DFT results

| formula | symmetry | system | functional | remark | result | measured |
|---|---|---|---|---|---|---|
| rhombohedral MgTi₂C | R3m, rhombohedral | (112̄0) face, slab thickness = 9.2 Å | HSE06 | - | calculated E_g 0.00 eV | - |
| rhombohedral CrZrCN | R3m, rhombohedral | V_N[0] center, 28-site supercell | r²SCAN | not the ground state | density of electronic states g(E) within roughly 0.4 eV on either side of the Fermi level 0.288 states/eV per atom; spin polarisation near the Fermi level 33.11 %; total spin moment per cell 19.03 μB; highest spin magnetic moment among all atomic sites 2.523 μB | - |
| InAl3P2SbAs | Cm | - | HSE03 | - | calculated E_g 1.42 eV | - |
| LaB3O6 | C2/c | H substituting for O (site 1 of 3), 1 in 36 | HSE06 | - | ΔE_sub 6.87 eV | - |
| Ni5Ga6 | C2/m | neutral Ni vacancy (site 2 of 3), 33-atom cell, Ni-rich | LDA | doubtful: it includes the strain energy of another functional's geometry | E_f 0.84 eV | - |
| orthorhombic RbKZnGe | Amm2, orthorhombic | V_Ge[0] center (site 1 of 2), 32-site supercell | HSE06 | doubtful: a hybrid seldom loses a moment, so this one has probably kept a false state from its start | calculated largest E_g near the Fermi energy 0.300 eV; calculated occupied-unoccupied gap 0.300 eV; total spin moment per cell 0.000 μB; highest spin magnetic moment among all atomic sites 0.000 μB | - |
| tetragonal Ti₃GaN | P4/mbm, tetragonal | (100) face, slab thickness = 11.3 Å | LDA | - | work function Φ 2.72 eV | - |
| orthorhombic Ti₃NbGe₈ | C222, orthorhombic | W_Ti center (site 2 of 2), 1/6 substitution | optPBE-vdW | doubtful: it includes the strain energy of another functional's geometry | ΔE_sub 1.86 eV | - |
| orthorhombic ScAsSe | Pnma, orthorhombic | - | r2SCAN+D3(BJ)-ATM | - | formation energy -1.41 eV atom⁻¹ | - |
| rhombohedral NiGeO₃ | R3̄, rhombohedral | (0001) face, slab thickness = 13.6 Å | PBEsol | - | total magnetic moment per atom 0.40 μ_B/atom | - |
| monoclinic TiSTe | P2/m, monoclinic | 2D form, 2L | rMS-RPBEl | - | work function Φ 4.95 eV | - |
| ε-InSe | P6̄m2, hexagonal | Re_In center (site 2 of 2), 1/16 substitution | r2SCAN+D3(BJ) | doubtful | ΔE_sub 4.04 eV | - |
| trigonal Nb₅WC₃ | P3m1, trigonal | Ta_W center, 1/4 substitution | r²SCAN | - | ΔE_sub -0.97 eV | - |
| rhombohedral CrTa₂NbC₄ | R3m, rhombohedral | W_Nb center, 1/4 substitution | HSE06 | - | density of electronic states g(E) within roughly 0.4 eV on either side of the Fermi level 0.234 states/eV per atom; spin polarisation near the Fermi level -9.15 %; total spin moment per cell 9.853 μB; highest spin magnetic moment among all atomic sites 2.545 μB | - |
| cubic CaF₂ | Fm3̄m, cubic | (311) face, slab thickness = 21.2 Å | PBEsol | - | ionization potential 7.36 eV | CaF2 (Fm-3m): ionisation energy = 11.96 eV (printed as work function, counted from valence band top) |
| BeZn4S3Te2 | R3m | - | r²SCAN | - | directionally averaged hole effective mass (harmonic mean) 0.329 mₑ | - |
| Ca2Pd2Ge | C2/c | (010) surface, 11.2 Å film | PBEsol | - | density of electronic states g(E) within roughly 0.2 eV on either side of the Fermi level 0.517 states/eV per atom | - |
| beta-Y₂NCl₃ | C2/m, monoclinic | Br_Cl center (site 2 of 3), 1/18 substitution | PET-OMAD-S (machine-learned potential) | - | ΔE_sub 0.51 eV | - |
| tetragonal NaFe₂Sb₂ | I4/mmm, tetragonal | (100) face, slab thickness = 6.9 Å | PBEsol | - | E_surf 0.96 J/m2 | - |
| triclinic Ga₇N₃Sb₃As | P1, triclinic | - | HSE06 | - | mean bond length at the Sb site for 4-fold coordination 2.604 Å | - |
| Sr2MnS2F2 | P-4m2 | Cr substituting for Mn, 1 in 4 | r²SCAN | - | lattice parameter a 3.942 Å; unit-cell parameter c 8.780 Å; average distance from the dopant site to its 4 nearest neighbors 2.405 Å; change in average atomic volume -0.293 % | - |
| Pd₈CuIn₂ | - | (100)-oriented film, thickness ≈ 13 Å, indices referred to the ordered cell, Ag substituted for the outermost In | HSE03 | - | calculated E_g 0.00 eV | - |
| Mn2CoO6 | P-31m | sheet, 1 layer | r²SCAN | - | E_vac − E_CBM 7.72 eV | - |
| trigonal InBP₂ | P3m1, trigonal | Cd_In center (site 1 of 2), 1/8 substitution | r²SCAN | - | density of electronic states g(E) within roughly 0.4 eV on either side of the Fermi level 0.124 states/eV per atom | - |
| rhombohedral Ti₂CAs | R3̄m, rhombohedral | (112̄0) face, slab thickness = 4.8 Å | PBEsol | - | E_surf 2.22 J/m2 | - |
| orthorhombic SnPbSb₂O₄Cl₂ | Amm2, orthorhombic | - | r²SCAN | - | electron effective mass 0.34 mₑ | - |
| rhombohedral MgYCoCu₃ | R3m, rhombohedral | - | LDA | doubtful: it includes the strain energy of another functional's geometry | formation energy -0.19 eV atom⁻¹ | - |
| GeSi2 | Amm2 | - | r²SCAN | - | calculated largest E_g near the Fermi energy 0.547 eV; calculated occupied-unoccupied gap 0.547 eV | - |
| monoclinic Y₂Hf₂N₃ | C2/m, monoclinic | (010) face, slab thickness = 6.7 Å | HSE06 | - | density of electronic states g(E) within roughly 0.2 eV on either side of the Fermi level 0.332 states/eV per atom | - |
| ZrSnS4 | Pmn21 | sheet, 1 layer | HSE12s | - | calculated E_g 1.21 eV | - |
| MgY₂Ag | - | (110)-oriented film, ca. 10 Å thick | HSE06 | - | work function Φ 3.66 eV | - |
| tetragonal TiCoPtAl | I4̄m2, tetragonal | Nb_Ti center, 1/8 substitution | HSE06 | - | density of electronic states g(E) within roughly 0.4 eV on either side of the Fermi level 0.316 states/eV per atom | - |